DFT results

compound & case & method & remark & result \\
\hline
(0001)-oriented α-Al$_2$O$_3$ with its surface hydroxylated to 15.3 bridging OH per nm² & Cl atom (bonded to Al; accepting 2 H bonds from O; one of 3 alike) of intact adsorbed AlCl3, coverage 0.73 per nm² & r²SCAN on r²SCAN+rVV10 geometries & - & Bader charge of Cl (ground state) -0.80 e; Bader charge of Cl (with the core hole, counting its charge) 0.02 e; adsorbate's gain of Bader electrons with the core hole (which overstates the charge transfer) 0.11; range of the initial-state Cl 2p3/2 shifts over the like atoms (highest less lowest) 0.34 eV \\
O(2×2)/Ru(0001) surface with hcp-site O at 1/4 ML coverage & Cl atom (bonded to Si) of intact adsorbed SiMe2Cl2, coverage 0.99 per nm² & r²SCAN on r²SCAN+rVV10 geometries & at best metastable, as a reacted form is lower & Bader charge of Cl (ground state) -0.76 e \\
uncovered (110) face of tungsten & Cl atom (bonded to 3 W of the surface) of reacted AlMe2Cl (split into C2H6Al (on W) and Cl (on W)), coverage 0.88 per nm² & r²SCAN on r²SCAN+rVV10 geometries & other products may be lower & Bader charge of Cl (ground state) -0.65 e; Bader charge of Cl (with the core hole, counting its charge) -0.14 e; adsorbate's gain of Bader electrons with the core hole (which overstates the charge transfer) 0.54 \\